Simulation summary

SrMg2Ti2O7 (strontium magnesium titanium oxide) in Imm2
functional: HSE
volume: 11.1 Å³ per atom

Al2Te5 (aluminum telluride) in Cmc2_1
functional: HSE06+D3(BJ)
volume: 29.9 Å³ per atom

CsK2H6N3 in Cm
functional: HSE
average distance from Cs to its 14 nearest neighbors: 3.222 Å
average distance from K to its 14 nearest neighbors: 3.024 Å

MoPtTe4 (molybdenum platinum telluride) in P-3m1
functional: rSCAN
remark: doubtful: it includes the strain energy of another functional's geometry
E_form: -0.25 eV per atom

fluorite-type copper dialuminide
functional: r²SCAN
electronic density of states near the Fermi level (within about 0.4 eV): 0.274 states/eV per atom
highest Γ-point phonon frequency of the simulation cell: 328.2 cm⁻¹

Ta2HfSi3C6 in P3m1
functional: GGA-PBEsol
B_0: 199 GPa

ScAlO3 (scandium aluminate) in R3c
functional: GGA-PBEsol
average electronic part of the relative permittivity: 4.229
static refractive index n(0) averaged over directions: 2.057
optical anisotropy Δn (n_e − n_o): -0.063

Ir2CuAl intermetallic in Fm-3m
functional: GGA-PBEsol
electronic density of states near the Fermi level (within about 0.2 eV): 0.962 states/eV per atom
Fermi-surface average of v_F: 3.763 10⁵ m/s